Computed values

DFT (r2SCAN) run on monoclinic Hf4C3 [C2/m] finished: magnetic moment = 0.0 μB per atom
DFT (r2SCAN) run on orthorhombic W2MoB6(010) surface [Cmcm] finished: vacuum work function = 4.4 eV
r2SCAN+U run on tetragonal Cs2CoSnO4 [I-4] (remark: the magnetic order is undecided) finished: magnetic moment = 0.0 μB per atom
PBE0 run on orthorhombic LuZn2Hf2F15 [C222] finished: formation energy = -3.6 eV/atom
DFT (r2SCAN) run on hexagonal Re14RuOs [P-6m2] finished: reflectivity at 58.4 nm (TDDFT) = 49.7 %, reflectivity at 30.4 nm (TDDFT) = 0.29 %, TD-DFT optical penetration depth δp at λ = 58.4 nm = 3.9 nm, TD-DFT optical penetration depth δp at λ = 30.4 nm = 37.2 nm
DFT-PBEsol run on LaDyZn2Ga2 [P3m1] finished: mass density = 7.62 g/cm³, DOS at the Fermi level = 0.18 per eV per atom
DFT (r2SCAN) run on Cu2Hg2AsI3 [P-4m2] finished: formation energy = -0.1 eV/atom
AMSET without the carriers' screening of phonons (r2SCAN's bands fitted to HSE06's, with spin-orbit coupling) run on tetragonal HgZnTe2 [I-42d], temperature: 900, bands: hse06, carriers: holes, doping: 19 finished: p-type Seebeck coefficient S (10¹⁹ cm⁻³, 900 K, AMSET) = 408 uV/K, maximum p-type power factor at 900 K from AMSET = 15.1 μW/(cm K²), AMSET best-axis power factor S²σ at optimal hole doping at 900 K = 15.3 μW/(cm K²), AMSET p-type PF_best/PF_worst at 900 K and the optimal doping for the best axis = 1.0, maximum p-type thermoelectric figure of merit at 900 K (assumed κL) = 0.80